[r2SCAN] intermetallic Ti₅In₃ in Cmmm, No. 65: density of states N(E) averaged over approximately EF ± 0.2 eV = 1.099 states/eV per atom, VRH shear modulus G = 49.62 GPa, aggregate Young's modulus Y (VRH) = 129.0 GPa, Hill-averaged Poisson ratio = 0.300, longitudinal sound velocity vl (polycrystalline) = 5.163 km s⁻¹, polycrystalline transverse sound velocity = 2.758 km s⁻¹
[revTPSS] Hf₄BO₃ in Pm3̄m, No. 221: ΔHf = -1.97 eV per atom
[PBEsol] intermetallic YMn₃In₉ in C2/m, No. 12: ΔHf = 0.05 eV per atom
[PBEsol] Cs₂LiRhF₆ (cesium lithium rhodium fluoride) in P3̄m1, No. 164, -2% uniaxial deformation along [112̄0]: strain energy per atom = 0.815 meV/atom, uniaxial normal stress (compression negative) = -0.775 GPa
[PBEsol] intermetallic Hf₃Ni in Cmcm, No. 63: lowest q = 0 optical phonon frequency ν_opt (minus sign if imaginary) = 53.04 1/cm
[HSE06] intermetallic CuMg₅ in P4/mmm, No. 123 (remark: doubtful): density of states N(E) averaged over approximately EF ± 0.2 eV = 0.326 states/eV per atom
[HSE06] Mg₅FeS₆ (magnesium iron sulfide) in C2/m, No. 12: maximum local spin moment = 3.591 μ_B
[MACE-MPA-0 (machine-learned potential)] NbNiGe in P4/nmm (remark: without LO-TO splitting): highest phonon wavenumber at q = 0 (without LO–TO splitting) = 285 1/cm
[LDA] InGaMgO₄ (indium gallium magnesium oxide) in R3m, No. 160, (0001) in-plane biaxial strain of -1.6%: strain energy per atom = 5.883 meV/atom, avg. in-plane stress (+ = tension) = -5.025 GPa
[PET-OMAD-S (machine-learned potential)] intermetallic Hg₇Al in Fm3̄m, No. 225: ΔHf = 0.05 eV per atom
[MS1] MgNi₂Si₃ (magnesium nickel silicide) in I4/mmm, No. 139: density of states N(E) averaged over approximately EF ± 0.4 eV = 0.471 states/eV per atom
[HSE06] NbVCo6 in P-6m2 (remark: doubtful: it includes the strain energy of another functional's geometry): ΔHf = 0.39 eV per atom